First-principles data

formula, symmetry, system, functional, minimum optical phonon frequency ω_min at the Γ point (imaginary modes negative) [1/cm]
ZnTe (zinc telluride), P6422, +2.4% biaxial strain in the (11-20) plane, WC, 34.02